* Y4Sc2C3 (#12): GGA-PBEsol frequency of the lowest Γ-point optical mode (negative values denote imaginary frequencies) 125.7 1/cm
* GaNbF6 (Fm-3m): GGA-PBEsol frequency of the lowest Γ-point optical mode (negative values denote imaginary frequencies) -32.47 1/cm, mean high-frequency relative permittivity 2.235, orientationally averaged refractive index in the long-wavelength limit 1.495, Δn (ne − no) 0.000
* BaRhCoP2 (#119): r²SCAN frequency of the lowest Γ-point optical mode (negative values denote imaginary frequencies) 88.70 1/cm
* TaAs2 (#181): r²SCAN frequency of the lowest Γ-point optical mode (negative values denote imaginary frequencies) 47.08 1/cm